[PBE+D3(BJ)] Mo3ReS7Se (space group #156), +1% biaxial strain parallel to (0001): volume per atom = 17.7 Å3/atom